Simulation summary

Ag<sub>2</sub>ZrHf (110) (P4mm, no. 99), 4.8 Å thick; r2SCAN+SOC; work function 4.0 eV
ZnIr<sub>2</sub>Sr (R-3m, no. 166), neutral v<sub>Ir</sub> defect, 32-atom supercell, referenced to the pure elements; DFT-r2SCAN; formation energy 0.9 eV
RbBeF3 (P212121), (001) surface, 6.3 Å film; SCAN+rVV10; electron affinity 0.5 eV
MgLa2VO6 (R-3), (11-20) surface, 8.3 Å film; HISS; net magnetic moment 0.1 μB/atom
Ti<sub>5</sub>Sb (Cmmm, no. 65); DFT-PBEsol (remark: without LO-TO splitting); highest zone-center phonon frequency 281 cm-1
CrMnTiO<sub>6</sub> (P312, no. 149); DFT-HSE06 (remark: not the ground state); net magnetic moment 0.6 μB/atom
Au<sub>2</sub>MgBa, (11-20)-oriented film, thickness: approx. 14 Å, indexing: ordered cell, substitution: Ag for outermost Au; DFT-PBEsol; work function 3.3 eV
IrTaO<sub>4</sub> (100) (C2/m, no. 12), 17.8 Å thick; r2SCAN+D3(BJ)-ATM; surface energy 1.8 J/m2
InZn<sub>7</sub>Ca<sub>2</sub> (P-4m2, no. 115); DFT-r2SCAN; formation energy -0.3 eV/atom
BaHfAs2 (R-3m), (11-20) surface, 4.0 Å film; HISS+SOC (remark: doubtful: it includes the strain energy of another functional's geometry); surface energy 0.6 J/m2
GaAl<sub>3</sub>PSb<sub>3</sub> (Pm, no. 6); PET-OMat-S (machine-learned potential); formation energy -0.2 eV/atom
AlAuSr<sub>2</sub> (R3m, no. 160); DFT-HSE06; density of states within about 0.2 eV of the Fermi level 0.710 states/eV per atom